First-principles data

According to PBEsol, Ti4NiAgAl6 (Imm2, no. 44) has a density of states N(E) averaged over approximately EF ± 0.4 eV of 0.690 states/eV per atom.
At the r2SCAN+D3(BJ)+SOC level, a neutral Ba vacancy in BaCu4Se3 (Cmcm) (32-atom cell, from the pure elements) (remark: doubtful: it includes the strain energy of another functional's geometry) shows a formation enthalpy of 5.19 eV.